low quartz (SiO2), As_Si–Ge_Si, charge -1, atom: O with 1 Ge at 1.72 Å and 1 As at 1.82 Å, 1.7 Å from the defect by PBEsol ΔSCF on r²SCAN geometries (remark: such values missed their lab check) -> binding-energy shift of the O 1s photoemission peak from its position in the defect-free material -2.00 eV
amorphous InGaZnO4 bearing 6.9 OH groups per square nanometer, O atom (in CH4AlO; bonded to H and Al; accepting an H bond from O) of the adsorbed product of the step O-AlMe2* + H2O → O-AlMe(OH)* + CH4 (earlier: AlMe3 monomer binds at O-H and loses Me as CH4), surface concentration Γ = 0.86 nm⁻² by HSE06 ΔSCF on r²SCAN+rVV10 geometries (remark: not checked against measurements; one small patch, and a learned potential made the glass; the surface is metastable, as it has a lower form; the product may have lower forms) -> ΔBE(O 1s) vs. gas-phase H2O (reference O bonded to 2 H) -4.29 eV
SiO2/Si(111) interface, O atom (bonded to 2 Si at 1.60 to 1.66 Å with an angle of 150°; 3.7 Å from the defect's centre; 0.9 Å into the amorphous SiO2 from the interface) at a Si dangling bond (backed by three Si, a centre of the Pb family) (charge -1; 0.3 Å into the Si from the interface) in a stack by r²SCAN ΔSCF on HSE06 geometries (remark: atoms' shifts narrowly missed their lab check; one small model of the interface) -> O 1s core-level shift relative to the same atom in the defect-free structure -0.42 eV
(001) silicon with HfO2 over an interlayer of SiO2, O atom (bonded to 2 Si at 1.63 to 1.64 Å with an angle of 136°; 2.5 Å from the defect's centre; 0.6 Å into the amorphous SiO2 from the Si/SiO2 interface at the channel's upper face) at interstitial H (charge +1; 1.3 Å into the amorphous SiO2 from the Si/SiO2 interface at the channel's upper face) in a stack by PBEsol ΔSCF on HSE06 geometries (remark: atoms' shifts narrowly missed their lab check; one small model of the interface; not converged with the cell's size) -> shift in the oxygen 1s binding energy from its average in the interior of the amorphous SiO2 on the channel's upper face in the structure without the defect -0.55 eV, initial-state part of the O 1s shift (relative to the mean line inside the amorphous SiO2 on the channel's upper face without the defect) 0.25 eV